Calculated properties

At the r2SCAN meta-GGA level, Ba3Pd4Sn2 [C2/m, monoclinic] shows a mean net atomic charge of Ba from Bader analysis of 1.25 e, a mean net atomic charge of Pd from Bader analysis of -0.86 e and a mean net atomic charge of Sn from Bader analysis of -0.16 e. At the r2SCAN meta-GGA level, BaLaCu2Ge2 [P-3m1, trigonal] shows a mean net atomic charge of Ba from Bader analysis of 1.25 e, a mean net atomic charge of La from Bader analysis of 1.58 e, a mean net atomic charge of Cu from Bader analysis of -0.38 e and a mean net atomic charge of Ge from Bader analysis of -1.04 e.